Computed values

## tetragonal SnGe3 in P-4m2, +2% uniaxial strain along [110]
PET-OMat-S (machine-learned potential) results
volume: 27.2 A^3/atom